Compound & Space group & System & Theory & Remark & Result \\
\hline
CaTm$_5$MgS$_8$ & P4$_2$/mmc & - & DFT (r2SCAN) & - & lowest plasma energy ħω_p over all polarisations 3.40 eV; ratio of the second-largest to the largest principal plasma energy 0.81; solar absorptance α$_s$ (flat surface) 54 %; luminous transmittance in daylight (200 nm film) 8 %; plasmonic quality factor −ε$_1$/ε$_2$ at 555 nm 0.00; reflectivity at 555 nm 9 % \\
Ga3Mo4Se10S & P3 & - & DD-r2SCANH with spin-orbit coupling & - & calculated bandgap 1.61 eV \\
MgGeTeO6 & P312 & - & G0W0 from r2SCAN (with r2SCAN's spin-orbit coupling added) & - & calculated min. direct gap (G0W0, incl. SOC) 5.74 eV; calculated minimum direct gap minus fundamental gap from G0W0 with spin-orbit coupling 0.10 eV \\
B$_3$AsSe$_2$ & R3m & - & hybrid DFT (HSE06) & - & calculated bandgap 1.73 eV \\
K$_2$NaSbSe$_2$S$_2$ & Fmm2 & - & r2SCAN+rVV10 & - & maximum thickness-shear electromechanical coupling coefficient k² 60.0 % \\
Rb$_2$CuScCl$_6$ & Fm$\bar{3}$m & temperature: 300, bands: hse06, carriers: electrons, doping: 19 & phonons at Γ and the response to a field (r2SCAN+U+rVV10) & - & ε$_s$ (AMSET input) 11.3; effective polar phonon energy 23 meV \\
BaSr$_3$Zn$_4$Sn$_{19}$ & R3c & - & r2SCAN+rVV10 & - & B$_0$ 38 GPa \\
BeCl$_2$ (100) & I$\bar{4}$3m & - & DFT (r2SCAN) & - & surface energy 0.23 J/m2 \\
BiAlTeO$_6$ & P312 & temperature: 300 & Boltzmann equation in PET-MAD, on a structure that the potential relaxed and DFT didn't & - & relative coherence contribution to the lattice thermal conductivity at 300 K (BTE, machine-learned potential) 3.02 %; four-phonon scattering fraction for heat-carrying phonons at 300 K (BTE, MLIP) 6.3 %; Λ at κ$_{cum}$/κ$_L$ = 0.5 (MLP-based phonon BTE, 300 K) 20.1 nm; aa component of the lattice thermal conductivity tensor at 300 K (phonon Boltzmann equation, ML interatomic potential) 7.31 W m⁻¹ K⁻¹; lattice thermal conductivity along the b axis at 300 K from the Boltzmann transport equation with a machine-learning potential 7.31 W m⁻¹ K⁻¹; lattice thermal conductivity along the c axis at 300 K (BTE, MLIP) 4.96 W m⁻¹ K⁻¹ \\
ScSiS$_3$ & P$\bar{3}$1m & - & r2SCAN+rVV10 & - & net magnetic moment μ 0.00 μB per atom \\
Cm$_7$Mo$_7$O$_{30}$ & R$\bar{3}$ & - & r2SCAN+U & - & B$_0$ 136 GPa \\
K$_2$ThS$_3$ & C2/m & - & r2SCAN+rVV10 & - & calculated bandgap 3.38 eV \\
Sr$_2$Bi$_2$CuTi$_3$O$_{12}$ & C2 & - & DFT (r2SCAN) & - & ΔH$_f$ -2.60 eV atom⁻¹ \\
Th2TiO6 & Ccce & - & hybrid DFT (HSE06) & - & average volume per atom 13.4 Å³ per atom \\
Zr$_2$B$_2$C & R$\bar{3}$m & - & DFT (r2SCAN) & - & minimum over directions of the r2SCAN phonon-limited resistivity ρ at 300 K 7.33 micro-ohm cm; ρ$_{max}$/ρ$_{min}$ over crystal directions in r2SCAN 1.09; phonon-limited resistivity at 77 K from the Ziman formula (r2SCAN) 0.36 micro-ohm cm; phonon-limited temperature coefficient of resistivity α (r2SCAN, 300 K) 0.528 % per K; r2SCAN Drude scattering time τ at 300 K 37.5 fs; unscreened plasma frequency ω$_p$ from the r²SCAN functional 4.10 eV \\
Sc2CoBe3 & R-3m & - & DFT (r2SCAN) & - & density 3.77 g/cm³; ΔE vs. competing phases 54 meV/atom; atomization energy per atom 4.20 eV atom⁻¹; N(E$_F$) 0.55 per eV per atom \\
RhTe & P4/nmm & - & r2SCAN, for the best-conducting or the mean polarisation & above a zero of ε1 at 0.87 eV that is too damped to count & lowest plasmon energy for the most conductive or the average polarisation 18.99 eV \\
Sc$_7$O$_8$ & Fm$\bar{3}$m & - & DFT (r2SCAN) & - & net magnetic moment μ 0.00 μB per atom \\
Mn$_4$Ni$_3$As$_4$ & P$\bar{4}$3m & - & DFT (r2SCAN) & - & ΔH$_f$ -0.43 eV atom⁻¹ \\
CdInGaGeN$_4$ & P1 & - & DFT (r2SCAN) & - & calculated bandgap 0.88 eV \\
Ca2Th4P5 & R-3m & - & DFT (r2SCAN) & - & density 6.38 g/cm³; ΔE vs. competing phases 23 meV/atom; atomization energy per atom 5.63 eV atom⁻¹; N(E$_F$) 0.48 per eV per atom \\
Ni2NbAl & Fm-3m & - & DFT (r2SCAN) & - & net magnetic moment μ 0.00 μB per atom \\
Ba$_3$Bi$_4$O$_{12}$ & Im$\bar{3}$m & - & DFT (r2SCAN) & - & ΔH$_f$ -1.74 eV atom⁻¹ \\
Al$_4$CO$_4$ & Cmc2$_1$ & - & hybrid DFT (HSE06) & - & calculated E$_g$^dir 5.31 eV \\